First-principles data

TM gives an arsenic atom occupying a nitrogen lattice site (site 1 of 4) in CHf4N4Zr in I4mm (1-in-20 replacement) a density of states within about 0.4 eV of the Fermi level of 0.272 states/eV per atom.
GGA-PBEsol gives Hg substituting for Zn (next to 2 Zn) in Sr3Zn3Ga in P-1 (1 in 12) a density of states within about 0.4 eV of the Fermi level of 0.686 states/eV per atom.
GGA-PBEsol gives Pt5Cu3 in P1 a density of states within about 0.4 eV of the Fermi level of 0.877 states/eV per atom.
HISS gives a cadmium atom occupying a tin lattice site in Sn3Zr5 in P6_3/mcm (1-in-12 replacement) a density of states within about 0.4 eV of the Fermi level of 0.418 states/eV per atom.